We ran GGA-PBEsol on Ir_Si in 4H-carborundum [No. 186] (4H polytype, hexagonal (h) Si site, charge +1) (remark: from a small supercell, whose images affect the defect strongly; the force constants are rough) and found that its stretching force constant between Ir and C (the 3 nearest C) is 12.6 eV/Å² and its stretching force constant between Ir and C (the 4th nearest C) is 12.3 eV/Å².